First-principles data

- AgBi2F12 (silver bismuth fluoride) [P-1, #2], (101) face, terminated by F over F and F, from the bulk band edges: HSE06 electron affinity 7.85 eV
- BaTaF7 [Pa-3], (100) surface, ending in F over F, F (out of TaF), F, Ta (out of TaF) and F, from the bulk band edges: HSE06 electron affinity 4.08 eV
- (001)-oriented Ba2CaO2F2 surface [I4/mmm, #139], terminated by F over Ba, from the bulk band edges: HSE06 electron affinity 0.23 eV
- Mg2NiTa2O8 (magnesium nickel tantalum oxide) [C2/c, #15], (100) face, terminated by half a layer of Ni over O, from the bulk band edges: r²SCAN+U electron affinity 2.32 eV
- (210)-oriented ordered Mg0.75Hg0.25Te surface [P-43m, #215], terminated by Hg (out of MgHg) over half a layer of Te, half a layer of Mg and 2 Te, from the bulk band edges: r²SCAN+rVV10 electron affinity 4.11 eV
- BaBPO5 [P3221], (11-20) surface, ending in 2 O over 2 O, Ba2P2, 2 O, B, O, 2 O and 2 O, from the bulk band edges: r2SCAN electron affinity 0.75 eV
- rock-salt CrN [Fm-3m], (111) surface, ending in half a plane of Cr over N, from the bulk band edges: r2SCAN electron affinity 3.95 eV
- YCuHfS4 (yttrium copper hafnium sulfide) [Imma, #74], (001) face, terminated by Hf2S4 over Cu, from the bulk band edges: r2SCAN electron affinity 5.15 eV
- SrBiTaO6 (strontium bismuth tantalum oxide) [P-31c, #163], (0001) face, terminated by half a layer of Sr over 3 O, from the bulk band edges: r2SCAN electron affinity 3.53 eV
- (10-1)-oriented double perovskite Sr2ScSbO6 surface [P21/c, #14], terminated by O over O and O, from the bulk band edges: HSE06 electron affinity 1.74 eV
- (001)-oriented strontium gallate surface [P21/c, #14], terminated by 3 O over O, from the bulk band edges: HSE06 electron affinity 2.55 eV
- CaCO3 [P321], (0001) surface, ending in half a plane of Ca over CO3, from the bulk band edges: HSE06 electron affinity -0.31 eV
- CsMgH3 (cesium magnesium hydride) [R-3m, #166], (01-12) face, terminated by half a layer of H over Cs, from the bulk band edges: HSE06 electron affinity 1.01 eV
- švenekite (calcium dihydrogen arsenate), (010) face, terminated by half a layer of H over H and O, from the bulk band edges: r2SCAN electron affinity 3.18 eV
- (1-12)-oriented YSc3(BO3)4 surface [P-1, #2], terminated by 3 O over O, from the bulk band edges: r2SCAN electron affinity 2.50 eV
- Y6RuI10 (yttrium ruthenium iodide) [P-1, #2], (001) face, terminated by I over I and I, from the bulk band edges: HSE06 electron affinity 3.63 eV
- La2Si2O7 [C2/m], (110) surface, ending in 2 O over La, from the bulk band edges: r2SCAN electron affinity 0.93 eV
- (331)-oriented half-Heusler TaRhSn surface, terminated by Sn over Rh, from the bulk band edges: r2SCAN electron affinity 3.66 eV
- Cs3In2Br9 (cesium indium bromide) [P63/mmc, #194], (10-11) face, terminated by Br (out of CsBr) over Cs (out of CsBr) and Cs2Br6, from the bulk band edges: r²SCAN+rVV10 electron affinity 3.73 eV
- (10-1)-oriented yttrium pentaphosphide surface [P21/m, #11], terminated by P over YP2, from the bulk band edges: HSE06 electron affinity 4.57 eV
- (101)-oriented ZrCuSiAs-type LaZnAsO surface, terminated by As over ZnO, from the bulk band edges: r2SCAN electron affinity 3.72 eV
- (210)-oriented CsLiCdP2O7 surface [Pmc21, #26], terminated by half a layer of O over half a layer of Cs2Li4O4, half a layer of O and O, from the bulk band edges: r2SCAN electron affinity 2.42 eV
- BiRuO4 (bismuth ruthenium oxide) [C2/c, #15], (11-1) face, terminated by O over half a layer of Bi and O, from the bulk band edges: r2SCAN electron affinity 4.70 eV
- (211)-oriented quadruple perovskite YCu3Fe4O12 surface [Im-3, #204], terminated by YFeO2 (out of YCuFe2O2) over O and O, from the bulk band edges: r²SCAN+U electron affinity 5.02 eV